Within PET-OMAD-S (machine-learned potential), potassium [Im-3m, #229] is found to have an elastic constant C11 of 1.29 GPa, an elastic constant C12 of 6.16 GPa and an elastic constant C44 of 3.12 GPa. In the lab, it shows a C11 of 3.7 GPa (bcc, single crystal, 298 K), a C12 of 3.14 GPa (cubic, single crystal, 295 K) and a C44 of 1.9 GPa (bcc, 298 K).